First-principles data

gas-phase dissociation Pt(CO)2(py)⁺ → Pt(CO)2⁺ + pyridine, py: pyridine by ωB97M-V//ωB97X-D3(BJ) (remark: not checked against measurements; far from the other functionals) → dissociation energy at 0 K 2.38 eV
TMS-functionalized SiO2(101) (α-cristobalite, 2.4 OTMS and 2.4 OH per nm²), band of the antisymmetric C-H stretch of CH3 bonded to Si (4 modes per cell) at the reacting site before the step O-H* + SiMe3(NMe2) → O-SiMe3* + HNMe2, cell area 1.6 nm² by DFT (PBEsol) (remark: such values missed their lab check in r2SCAN+rVV10; one of several forms of this termination) → intensity-weighted ⟨ν̃_harm⟩ 3040 cm-1
polar orthorhombic (Pca21) ZrO2 with Sc on 6.25% of the cation sites and W on 3.12% of the cation sites, stress-free, one quasi-random Zr29Sc2WO64 cell by r2SCAN meta-GGA → mean strain-clamped static permittivity, electronic plus ionic 26.7, low-frequency dielectric constant along [100], the long axis, at constant strain 22.0, static dielectric constant along b at fixed strain 29.0, static dielectric constant along the polar c axis at fixed strain 29.2
zinc-blende SiGe, Si monovacancy adjacent to P incorporated on the Ge sublattice, ordered alloy, total magnetic moment 1 μB for q = 0 and 2 μB for q = -1 by HISS (remark: the spin is unsure; the carrier changes its orbital on the way; from an extrapolated curve; such barriers missed their lab check, and real ones can be far lower) → classical barrier for hole capture at charge state -1 (configuration-coordinate diagram) 0.33 eV
a-GaZnO (Ga:Zn = 1:2), O atom (bonded to 1 Ga and 3 Zn; 3.81 Å from the defect) at an O vacancy holding one H (charge +1; as H on metal; the missing O was bonded to 1 Ga and 3 Zn; nearest metals Zn at 1.7 Å, Zn at 2.3 Å, Zn at 2.5 Å, Zn at 2.6 Å and Ga at 3.3 Å) by HSE06 on r2SCAN geometries (remark: such values missed their lab check; a learned potential made the glass; includes a lasting rearrangement of the glass) → ¹⁷O NMR quadrupolar coupling parameter C_Q -2.51 MHz
In-Ga-Zn oxide (amorphous, 1:4:1 metal atomic ratio), O atom (bonded to 2 In, 1 Ga and 1 Zn; 2.81 Å from the defect) at an O vacancy holding one H (charge +1; as H on metal; the missing O was bonded to 2 Ga and 1 Zn; nearest metals Ga at 1.9 Å, Ga at 1.9 Å, Zn at 2.3 Å, Zn at 3.6 Å and Zn at 3.7 Å) by r2SCAN meta-GGA (remark: not checked against measurements; a learned potential made the glass; without the cell's charged background, about 0.2 eV higher per unit of positive charge; with the core hole its sign may differ) → initial-state contribution to the O 1s binding energy shift from the average over O atoms in the defect-free film 0.40 eV, initial-state O 1s core-level shift (CLS) from the same atom's binding energy in the pristine structure 0.15 eV
CoCl2 on Al/Co-terminated CoAl(110) with 6.6 preadsorbed CH3 per nm², surface cell area 0.91 nm² by optB88-vdW//rev-vdW-DF2 (remark: the same calculation in rev-vdW-DF2 missed its lab check on clean surfaces; the layer rearranges into a higher form than its reference, and a lower one may exist) → surface binding energy of the adsorbate, E_b (negative if bound) -2.15 eV
aqueous conversion of [Cu(C5HF6O2)(H2O)4]⁺ (octahedral, doublet, ligand bound by 2 carbonyl O) to [Cu(C5HF6O2)(H2O)3]⁺ (square pyramidal, doublet, ligand bound by 2 carbonyl O), balanced by liquid water; ligand, in any protonation state: hexafluoroacetylacetonate by PBE0-D3(BJ)/SMD//B3LYP-D4 with no outer waters (remark: not checked against measurements) → standard-state Gibbs free energy change (25 °C) 1.0 kJ mol⁻¹
SiH2I2* → SiHI2* + H*, Co/Si-terminated CoSi(100), 2.6 acac nm⁻² precoverage, 1.56 nm² cell, acac: acetylacetonate by optB88-vdW//rev-vdW-DF2 (remark: the same calculation in rev-vdW-DF2 missed its lab check on clean surfaces' barriers; it may split as it lands) → E_a from the adsorbed reactant 0.21 eV
an extra Co atom in amorphous TiSi2O6, charge 0, mean over cells' lowest sites by r2SCAN meta-GGA (remark: a learned potential made the glass; charge or spin leaves the guest in some cells) → Bader charge on the Co atom 0.72 e, total magnetization 1 μ_B
amorphous InGaZnO4 with 6.9 OH groups/nm², C atom (in C6H16HfN2; bonded to 2 H, N and C; one of 2 alike) of the adsorbed product of the step O-H* + O-Hf(NEtMe)3* → (O)2Hf(NEtMe)2* + HNEtMe (earlier: Hf(NEtMe)4 binds at O-H and loses NEtMe as HNEtMe), at a coverage of 0.86/nm² by HSE06 ΔSCF on r2SCAN+rVV10 geometries (remark: not checked against measurements; one small patch, and a learned potential made the glass; the surface is metastable, as it has a lower form; the product may have lower forms) → XPS chemical shift of C 1s vs. C bonded to 2 H, N and C in Hf(NEtMe)4(g) -0.16 eV
reaction Mo(N(CH3)2)4* → Mo(N(CH3)2)3* + N(CH3)2* on Mo(321) precovered with 3.0 N(CH3)2 per nm², surface cell area 1.67 nm² by optB88-vdW//rev-vdW-DF2 (remark: the same calculation in rev-vdW-DF2 missed its lab check on clean surfaces' barriers) → E_a from the adsorbed reactant 0.30 eV, E_a,app (from the gas-phase reactant) -1.78 eV
In-Ga-Zn oxide (amorphous, 3:1:2 metal atomic ratio), O atom (bonded to 2 In and 2 Zn; 3.23 Å from the defect) at interstitial H (charge +1; as a hydroxyl; nearest metals In at 2.4 Å, In at 2.4 Å, Ga at 2.4 Å, Zn at 2.6 Å and Zn at 3.2 Å) by HSE06 on r2SCAN geometries (remark: such values missed their lab check; a learned potential made the glass) → ¹⁷O NMR quadrupolar coupling parameter C_Q -2.23 MHz
SiH2Cl2* → SiHCl2* + H* step on RhSi(011) with Si termination, MnP prototype, axes b < a < c, and 10.1 F per nm² preadsorbed, surface cell area 1.58 nm² by harmonic transition-state theory on RPBE//rev-vdW-DF2 (remark: the layer has a lower arrangement that the search missed; the surface itself rearranges; counts from the reactant's rearranged layer; may include a further rebuilding of the surface; any barrier to entering the layer is left out) → base-10 logarithm of the reaction probability per incident gas molecule at 300 °C, if not blocked by the layer -12.4
hexagonal gallium(III) nitride, Ru incorporated on the Ga sublattice, charge 0, spin 1/2, about Cs symmetry, nucleus: N with 3 Ga at 1.91 to 1.95 Å and 1 Ru at 2.03 Å, 2.03 Å from the atom with the most spin, mean of 2 alike by r2SCAN on HSE06 geometries (remark: in a test radical the isotropic part was over 25% off the all-electron value) → ¹⁴N isotropic hyperfine coupling constant 16.8 MHz, ¹⁴N anisotropic hyperfine constant b (A∥ = a + 2b) 4.68 MHz
AlN(10-10) slab with each top Al terminated by a single NH2 and each top N by a single H, intact adsorbed InMe3, at a coverage of 1.08/nm² by r2SCAN on r2SCAN+rVV10 geometries → ΔVL on adsorption with respect to the adsorbate-free substrate 0.87 eV
SiO2 on GaN(1-100), O atom (bonded to 1 Si at 1.60 Å and 1 Ga at 1.83 Å with an angle of 124°; 3.6 Å from the defect's centre; 0.7 Å into the amorphous SiO2 from the interface) at an N vacancy with added 2 H (charge +1; 0.3 Å into the amorphous SiO2 from the interface) in a stack by PBEsol ΔSCF on HSE06 geometries (remark: atoms' shifts narrowly missed their lab check; one small model of the interface; atoms move off their sites; a lower structure may be missing) → O 1s BE shift vs. the same atom without the defect 0.40 eV, initial-state component of the O 1s CLS vs. the same atom in the defect-free cell 0.48 eV, final-state (screening) contribution to the O 1s binding energy shift relative to the same atom in the defect-free structure -0.08 eV
a-InGaO (In:Ga = 2:1), O atom (bonded to 4 In at 2.11 to 2.26 Å), quenched structure 6, no defects by r2SCAN with semicore states (remark: such values missed their lab check; a learned potential made the glass) → ¹⁷O NMR quadrupolar coupling parameter C_Q 1.45 MHz
monoclinic ZrO2 (P21/c), Nb on Zr's site next to interstitial H, charge +1, spin 1/2, about C1 symmetry, nucleus: Zr with 7 O at 2.05 to 2.26 Å, 3.41 Å from the atom with the most spin by PBEsol on HSE06 geometries (remark: hardly checked against measurements for such a metal; the isotropic part lacks core polarization) → ⁹¹Zr anisotropic hyperfine coupling constant b (A∥ = a + 2b) 0.52 MHz
Eu-doped polar orthorhombic HfO2 (Pca2₁) with Eu on 12.5% of cation sites and charge-compensating vacancies on 3.12% of O sites, zero external stress, one special quasi-random Hf28Eu4O62 cell, domain-wall-free switching with interchange of the spacer and polar layers by r2SCAN+rVV10 (remark: 4f levels left out) → transition-state volume per cation 34.21 Å³, calculated band gap E_g (at the transition state) 4.29 eV
alpha-aluminium oxide (R-3c), Hf incorporated on the Al sublattice adjacent to C incorporated on the O sublattice, charge 0, spin 1/2, about C1 symmetry, nucleus: O with 4 Al at 1.86 to 1.97 Å, 2.63 Å from the atom with the most spin by r2SCAN on HSE06 geometries → ¹⁷O quadrupole coupling constant 2.08 MHz, site spin magnetisation (Voronoi-cell integration) 0.037 electrons
a-InZnO (In:Zn = 1:1), O atom (of those within 4 Å) whose 1s level changes most at an O vacancy holding one H (charge -1; with two electrons trapped on metals) by r2SCAN meta-GGA (remark: such values missed their lab check; a learned potential made the glass; most sites may ionize in a larger cell; some sites aren't minima in HSE06; most sites are probably less stable than at charge +1) → site-averaged magnitude of C_Q for ¹⁷O coordinated to 1 In and 3 Zn (4 sites) 2.86 MHz
reaction Ir(CH2CHCHCH2)(Cp)* → Ir(CH2CHCCH2)(Cp)* + H* on Ir(111) precovered with 5.6 NH per nm², surface cell area 1.61 nm² by harmonic transition-state theory on rev-vdW-DF2 (remark: this method missed its lab check on clean surfaces' barriers; the layer rearranges into a lower form than its reference; the layer has a lower arrangement that the search missed; counts from the reactant's rearranged layer; the top may be too high, as its layer is in a higher form than the reactant's; the search may have missed a lower arrangement of the layer; may be too fast, as any rise to the separated fragments isn't counted) → 200 °C forward rate constant, log10(k/s⁻¹) 2.3, 300 °C forward rate constant, log10(k/s⁻¹) 4.0, 400 °C forward rate constant, log10(k/s⁻¹) 5.3
hexagonal lanthanum(III) oxide, Y incorporated on the La sublattice adjacent to Hf incorporated on the La sublattice, most favourable atomic arrangement for each defect charge by DD-r2SCAN (remark: its two charges lie on unlike sites or axes; not checked against measurements) → (1+/0) thermodynamic transition level above the valence band edge 5.39 eV, pressure coefficient of the (+1/0) charge transition level with respect to the valence band edge 28 meV/GPa, pressure coefficient of the (+1/0) transition level relative to the conduction band, as depth below the CBM -25 meV/GPa
regular hafnium–oxygen bond near the interface of HfO2 on silicon(001), 1.7 Å into the amorphous HfO2 from interface 1, the upper (001) face of Si against HfO2, total charge 0, reaction: Hf-O + NH3 → Hf-NH2 + H-O by HISS (remark: one path at one site in one model; the bonds that change differ from those named; not checked against measurements) → E_a (forward) 1.49 eV, reverse activation energy 0.43 eV, E_FS − E_IS 1.06 eV
TiSi2O6 glass, one Xe atom, energetically preferred site in one glass model, centered 3.24 Å from the nearest atom of the unperturbed network, closest approach Xe–O at 3.39 Å, guest at rest by r2SCAN+rVV10 (remark: a learned potential made the glass; bonds of the glass change) → highest harmonic frequency of the guest (host atoms fixed) 70 cm-1, 2nd highest guest harmonic frequency in the frozen-host approximation 50 cm-1, 3rd highest harmonic vibrational wavenumber of the guest in the rigid glass 30 cm-1
zinc-blende gallium(III) phosphide (F-43m), Re incorporated on the Ga sublattice by HSE06 hybrid DFT (remark: spin-orbit coupling matters here, and is left out; less sure for a partly filled d or f shell) → (1+/0) thermodynamic transition level above the valence band edge 0.36 eV, (1+/0) thermodynamic transition level below the conduction band edge 1.90 eV, (0/1-) thermodynamic transition level above the valence band edge 1.74 eV, (0/1-) thermodynamic transition level below the conduction band edge 0.52 eV
Pd at the Rh(111)/α-quartz SiO2(0001) coincidence interface with O-terminated SiO2, solute coverage 1 atom per 0.81 nm², 13:4 coincidence cell, 13.9° rotation, SiO2 strained -1.5% and -1.5% by DFT (PBEsol) (remark: not checked against measurements; an idealized interface, with no sites tried inside the SiO2) → min E_seg vs. substitutional solute in bulk Rh (E_seg < 0: segregation favored) -0.51 eV
clean Ge(100)-p(2×2) (buckled dimers) + 4.7 HF/nm², recoil ejection of F from the surface, topmost F, bonded to 1 surface Ge atom, initial velocity along the outward normal, 1.28 nm² supercell, T = 0 K by r2SCAN molecular dynamics (remark: this method missed its lab check on differences between elements' cohesive energies) → threshold recoil energy E_th 5.40 eV, E_th(recoil)/E_removal(frozen atoms) 1.04
fluorinated anatase TiO2(101), with 5.2 terminal F and 5.2 bridging F per nm², surface Ti atom (bonded to 5 O, and to O of the adsorbate; 2.6 Å below the adsorbate-free surface's top heavy atom) beside reacted MoO2Cl2 (turned into Cl2FMoO2 (with F from the slab, on F and Ti)), coverage 0.86 per nm² by PBEsol ΔSCF on r2SCAN+rVV10 geometries (remark: its lab check passed, but had no case like this; its calibration, in a metal, may not carry over; other products may be lower; functionals disagree widely; less sure for a transition metal in a compound) → Ti 2p3/2 binding energy (referenced to the vacuum level of the adsorbate-free surface, calibrated to one measured line) 464.68 eV
Ru(acac)2(CO)2 adsorbed on Ru(0001) precovered with 12.6 Si per nm², 1.59 nm² cell, acac: acetylacetonate by rev-vdW-DF2 (remark: this method missed its lab check on clean surfaces; the surface itself rearranges; an adsorbed state may be short-lived; the layer has a lower arrangement that the search missed; the search may have missed a lower arrangement of the layer) → surface binding energy of the adsorbate, E_b (negative if bound) -1.12 eV, ΔE_ads relative to the clean surface (positive = weaker adsorption) 1.77 eV
aqueous cleavage of the Si-C bond of SiH-CH2 at a corner of the cage Si4(CH2)6, whose other corners bear H (a cluster model of SiC) by acid hydrolysis with H3O⁺, reactants plus 3 explicit H2O, etchant conc. 1 M, dissociative mechanism by ωB97M-V/SMD//B3LYP-D4 (remark: this method missed its lab check; the change with temperature is unreliable; probably too high, as the hydronium must stay beside the bond) → Gibbs free energy barrier at 80 °C (largest rise from the reactants or any preceding minimum) 178.0 kJ mol⁻¹, log10(k_Eyring/s⁻¹) per bond at 80 °C with 1 mol/L etchant -13.5, Gibbs free energy barrier at 160 °C (largest rise from the reactants or any preceding minimum) 193.0 kJ mol⁻¹, log10(k_Eyring/s⁻¹) per bond at 160 °C with 1 mol/L etchant -10.3